Calculated properties

With r²SCAN+D4, we obtain for monoclinic ScOI [C2/m] a closest approach in energy of the top valence band to the next lower band around the VBM of 0.01 eV, a minimum eigenvalue of the hole effective-mass tensor of 0.29 m0, a largest principal effective mass of holes of 39.31 m0, a VB1–VB2 splitting at the VBM of 0.04 eV and an average in-plane m_h* of 0.53 m0.